DFT results

Task: estimate the GGA-PBE result for CsSb2Se6 (Fd-3m) (at 4.5 GPa).
Answer: average volume per atom 31.0 Å³ per atom

Task: estimate the CHGNet 0.3.0 (machine-learned potential) result for Ni$_{6}$Nb$_{7}$ mu phase (+2% biaxial strain in the (0001) plane).
Answer: strain-induced change in total energy 5.469 meV per atom and average of the two in-plane principal stresses (tension taken as positive) 3.298 GPa

Task: estimate the GGA-PBEsol result for InAu (Cmmm, No. 65) (at 1.5 GPa).
Answer: average volume per atom 19.8 Å³ per atom

Task: estimate the GFN1-xTB (tight binding) result for SnCSi$_{6}$ (R3m, No. 160) (+1.5% biaxial strain in the (0001) plane, other dimensions held).
Answer: D(E) averaged from about 0.2 eV below to about 0.2 eV above E$_{F}$ 0.251 states/eV per atom, strain-induced change in total energy 5.842 meV per atom and average of the two in-plane principal stresses (tension taken as positive) 3.111 GPa